[r²SCAN+rVV10] C2/m CoGe(110) on I41md NbP(001) (remark: the work of separation and contact potential missed their lab checks): interfacial work of separation = 2.67 J/m^2, minimum interfacial distance = 2.07 Å, work function of the film minus that of the substrate = 0.33 eV
[r²SCAN+rVV10] P-43m Cu3VSe4(110) on R3m BaTiO3(11-20): interfacial work of separation = 0.70 J/m^2, interface dipole (ID) = 1.82 eV
[r²SCAN+rVV10] orthorhombic CaBr2(110) on rhombohedral B(10-11): interfacial work of separation = 0.45 J/m^2, interface dipole (ID) = -0.20 eV
[r²SCAN+rVV10] R-3m KPrO2(0001) on P6322 SrTa4O11(11-20): interfacial work of separation = 1.11 J/m^2, interface dipole (ID) = -3.28 eV
[r²SCAN+rVV10] monoclinic Ni3Sn4(100) on tetragonal WO3(001) (remark: this method failed a lab check: work of separation): interfacial work of separation = 0.90 J/m^2
[r²SCAN+rVV10] tetragonal NbAs(001) on tetragonal AgTcO4(001) (remark: this method failed a lab check: work of separation): interfacial work of separation = 2.00 J/m^2
[r²SCAN+rVV10] sulvanite-type Cu3VSe4(110) on palmierite-type Ba3V2O8(01-12): interfacial work of separation = 0.79 J/m^2, interface dipole (ID) = 2.30 eV
[r²SCAN+rVV10] sulvanite-type Cu3VSe4(110) on tetragonal InGaP2(112) [zincblende (110)]: interfacial work of separation = 0.75 J/m^2, interface dipole (ID) = 1.34 eV
[r²SCAN+rVV10] Sn(100) on C(0001) (graphite structure) (remark: this method failed its lab check): interfacial work of separation = 0.41 J/m^2, Wad (capped at 2γ_metal) = 0.41 J/m^2 [experiment: Sn on C (diamond): work of adhesion = 0.19 J/m² (1273 K, liquid metal, wetting angle)]
[r²SCAN+rVV10] cubic ZrMo2(100) on tetragonal TaAs(001): interfacial work of separation = 3.09 J/m^2, work function of the film minus that of the substrate = -0.41 eV
[r²SCAN+rVV10] hexagonal ZnS(0001)A [4H polytype] on cubic Mg2Ge(111): interfacial work of separation = 1.04 J/m^2, minimum interfacial distance = 2.58 Å, interface dipole (ID) = 1.12 eV
[r²SCAN+rVV10] tetragonal NbP(001) on rhombohedral Pt3Te4(0001) (remark: the work of separation and contact potential missed their lab checks): interfacial work of separation = 0.81 J/m^2, work function of the film minus that of the substrate = -0.16 eV
[r²SCAN+rVV10] spinel ZnAl2S4(100) on sillenite Bi12GeO20(100): interfacial work of separation = 1.14 J/m^2, interface dipole (ID) = 1.43 eV
[r²SCAN+rVV10] cubic InAs(100) on chalcopyrite CuInTe2(001), fit 2: interfacial work of separation = 1.49 J/m^2
[r²SCAN+rVV10] cubic CoAl2O4(111) on trigonal GeO2(10-10): interfacial work of separation = 1.30 J/m^2, minimum interfacial distance = 1.72 Å, interface dipole (ID) = -0.12 eV
[r²SCAN+rVV10] Fm-3m Al(111) on Fd-3m Si(111) (remark: this method failed a lab check: work of separation): interfacial work of separation = 1.91 J/m^2
[r²SCAN+rVV10] I4/m Ta4N5(001) on I41md NbAs(001) (remark: the work of separation and contact potential missed their lab checks): interfacial work of separation = 1.51 J/m^2, work function of the film minus that of the substrate = -1.59 eV
[r²SCAN+rVV10] cubic ScPt3(111) on trigonal SiO2(10-10) (remark: this method failed a lab check: work of separation): interfacial work of separation = 2.13 J/m^2
[r²SCAN+rVV10] Rh(111) on Si3N4(10−10) (α-silicon nitride structure) (remark: this method failed its lab check): interfacial work of separation = 2.35 J/m^2, Wad (capped at 2γ_metal) = 2.35 J/m^2, Young's contact angle = 97 °
[r²SCAN+rVV10] I41md NbP(001) on Ccce AuSn4(010) (remark: the work of separation and contact potential missed their lab checks): interfacial work of separation = 1.53 J/m^2, work function of the film minus that of the substrate = 0.25 eV
[r²SCAN+rVV10] Pnma BaCu2Se2(101) on P63/mmc InSe(0001): interfacial work of separation = 0.31 J/m^2, minimum interfacial distance = 2.36 Å, interface dipole (ID) = 0.09 eV
[r²SCAN+rVV10] monoclinic CoGe(001) on marcasite-type NiSb2(110) (remark: the work of separation and contact potential missed their lab checks): interfacial work of separation = 2.38 J/m^2, work function of the film minus that of the substrate = -0.54 eV
[r²SCAN+rVV10] Pb(111) on TiO2(110) (rutile type) (remark: this method failed a lab check: a work of adhesion's change between two substrates): interfacial work of separation = 0.54 J/m^2, Wad (capped at 2γ_metal) = 0.54 J/m^2, Young's contact angle = 81 °
[r²SCAN+rVV10] Mg(0001) on VC(110) (rock salt structure): interfacial work of separation = 2.74 J/m^2, Wad (capped at 2γ_metal) = 1.33 J/m^2, Young's contact angle = 0 °
[r²SCAN+rVV10] C2/c Cu6Sn5(001) on Fd-3m Ca2Ta2O7(110) (remark: this method failed a lab check: work of separation): interfacial work of separation = 0.57 J/m^2
[r²SCAN+rVV10] cubic SiC2N4(111) on trigonal GaPO4(0001): interfacial work of separation = 1.13 J/m^2
[r²SCAN+rVV10] In(101) on lithium niobate-type LiTaO3(11−20) (remark: this method failed a lab check: a work of adhesion's change between two substrates): interfacial work of separation = 0.39 J/m^2, Wad (capped at 2γ_metal) = 0.39 J/m^2, Young's contact angle = 105 °
[r²SCAN+rVV10] P-62m TaN(10-10) on Pm-3m NdB6(111): interfacial work of separation = 3.24 J/m^2, minimum interfacial distance = 2.23 Å, work function of the film minus that of the substrate = 0.47 eV
[r²SCAN+rVV10] orthorhombic Mo2C(010) on hexagonal FeSn(0001): interfacial work of separation = 3.85 J/m^2, minimum interfacial distance = 2.14 Å, work function of the film minus that of the substrate = -0.58 eV
[r²SCAN+rVV10] Cmcm Pd3S(001) on P21/m ZrSe3(001) (remark: this method failed a lab check: work of separation): interfacial work of separation = 1.13 J/m^2
[r²SCAN+rVV10] tetragonal NbP(001) on tetragonal SrNb4O6(001) (remark: the work of separation and contact potential missed their lab checks): interfacial work of separation = 0.97 J/m^2, minimum interfacial distance = 2.72 Å, work function of the film minus that of the substrate = 1.61 eV
[r²SCAN+rVV10] orthorhombic TiGe2(010) on hexagonal AuSn(0001): interfacial work of separation = 1.62 J/m^2, work function of the film minus that of the substrate = 0.57 eV